Computed values

amorphous hydrogenated silicon carbonitride (a-SiCN:H) containing 39 at.% hydrogen (Si₃₆N₂₂C₂₈H₅₄ model), reaction Si-N + HCl → Si-Cl + H-N of one molecule with one Si-N bond, at one 1.79 Å bond picked for a low product and as typical, with the attacked Si bonded to 4 N, and the leaving N to 3 Si at angles of 112° and 127° to the bond, in the product by r2SCAN+rVV10 (remark: the glass is a bond-switching model) → Bader atomic charge Q of the attacked silicon centre 3.08 e, Bader charge of the leaving nitrogen -2.04 e, Bader charge of the chlorine from the molecule -0.78 e, QTAIM charge of the transferred H atom 0.47 e
the reaction CH3C(C)CH* → CH3CC* + CH* on Al-terminated Al3Ti(110) by rev-vdW-DF2 → d(C–C) at the saddle point for the bond being cleaved 2.31 Å, abs(ν_imag) at the TS, rigid slab 73 cm⁻¹, net atomic Bader charges summed over the adsorbate in the transition state -3.34 e, ZPE correction to the forward barrier -0.07 eV
gaseous MoCl5(NHtBu), name: (tert-butylamido)pentachloromolybdenum by ωB97M-V without VV10//ωB97X-D3(BJ) (remark: not checked against measurements) → mean static electronic polarizability ⟨α⟩ 28.5 Å^3
gas-phase adduct of ZrCl₄ with CH₃OH preceding protonolysis to Zr(CH₃O)Cl₃ and HCl, singlet spin state by ωB97X-D3(BJ) → entropy minus the summed entropies of the isolated reactants, all at 1 bar and 298 K -137.7 J/(mol K), Hirshfeld charge of the first reactant fragment -0.23 e